Task: estimate the LAK on r2SCAN geometries result for an O atom (bonded to 2 In and 1 Ga; 2.86 Å from the defect) at interstitial H (charge -1; as H on metal; nearest metals In at 1.8 Å, Ga at 2.7 Å, Zn at 2.9 Å, Ga at 2.9 Å and In at 2.9 Å) in amorphous InGaZnO<sub>4</sub> generated with a cooling rate of 3 K/ps (remark: such values missed their lab check; a learned potential made the glass; usually not the lowest form at this charge; includes a lasting rearrangement of the glass).
Answer: ¹⁷O C_Q 4.76 MHz